Compound & Symmetry & Functional & Remark & Result & measured \\
\hline
GdCoC$_2$ & Amm2 & r2SCAN+rVV10 & the magnetic order is undecided & largest local moment 6.96 μ_B; μ$_{0M}$ 1.68 T; magnitude of the spin polarization at the Fermi level 32 %; magnetic energy difference ΔE = E$_{other}$ − E$_{FM}$ (lowest-energy other order) 1 meV per magnetic atom & - \\
VMnNi$_2$Sb$_2$ & P$\bar{4}$m2 & r2SCAN & - & largest local moment 3.96 μ_B; μ$_{0M}$ 0.69 T; magnitude of the spin polarization at the Fermi level 97 %; magnetic energy difference ΔE = E$_{other}$ − E$_{FM}$ (lowest-energy other order) 82 meV per magnetic atom & - \\
LiLa$_2$CoO$_6$ & R$\bar{3}$ & r2SCAN+U & the magnetic order is undecided & largest local moment 1.66 μ_B; μ$_{0M}$ 0.00 T; magnetic energy difference ΔE = E$_{other}$ − E$_{FM}$ (lowest-energy other order) -1 meV per magnetic atom & - \\
Rb$_8$LaFe & Cmcm & r2SCAN & - & largest local moment 2.90 μ_B; magnitude of the spin polarization at the Fermi level 2 % & - \\
Co$_2$F$_5$ & C2/c & r2SCAN+U & - & largest local moment 3.10 μ_B; μ$_{0M}$ 0.00 T; magnetic energy difference ΔE = E$_{other}$ − E$_{FM}$ (lowest-energy other order) -67 meV per magnetic atom & - \\
CaMn$_4$O$_8$ & C2/m & r2SCAN+U & the magnetic order is undecided & largest local moment 3.35 μ_B; μ$_{0M}$ 0.96 T; magnetic energy difference ΔE = E$_{other}$ − E$_{FM}$ (lowest-energy other order) 0.1 meV per magnetic atom & - \\
Sr$_3$N$_2$(CN$_2$)$_2$ & P$\bar{1}$ & r2SCANh & - & largest local moment 0.31 μ_B; μ$_{0M}$ 0.00 T; magnetic energy difference ΔE = E$_{other}$ − E$_{FM}$ (lowest-energy other order) -59 meV per magnetic atom & - \\
RbRu$_2$O$_5$F & I4$_1$md & HSE06 & - & largest local moment 1.34 μ_B; μ$_{0M}$ 0.00 T & - \\
Rb$_2$Ag$_2$CrS$_4$ & Ibam & r2SCAN+rVV10 & the magnetic order is undecided & largest local moment 1.88 μ_B; μ$_{0M}$ 0.00 T; magnetic energy difference ΔE = E$_{other}$ − E$_{FM}$ (lowest-energy other order) -1 meV per magnetic atom & - \\
Cu$_2$TcCl$_6$ & R$\bar{3}$ & r2SCAN+rVV10 & - & largest local moment 1.92 μ_B; μ$_{0M}$ 0.00 T; magnetic energy difference ΔE = E$_{other}$ − E$_{FM}$ (lowest-energy other order) -19 meV per magnetic atom & - \\
α-MnS & Fm$\bar{3}$m & HSE06 & - & largest local moment 4.43 μ_B; μ$_{0M}$ 0.00 T; magnetic energy difference ΔE = E$_{other}$ − E$_{FM}$ (lowest-energy other order) -73 meV per magnetic atom & ordered moment 5 μB (α, for Mn, low temperature, neutron diffraction) \\
SrCoTeO$_6$ & P312 & r2SCAN+U & the magnetic order is undecided & largest local moment 0.94 μ_B; μ$_{0M}$ 0.00 T; magnetic energy difference ΔE = E$_{other}$ − E$_{FM}$ (lowest-energy other order) 0.0 meV per magnetic atom & - \\